Calculated properties

Formula  Space group  Method  Optical dielectric constant calculated with r2SCAN
wurtzite-derived Mg2SbN3  Cmc2_1  DFT (r2SCAN)  4.99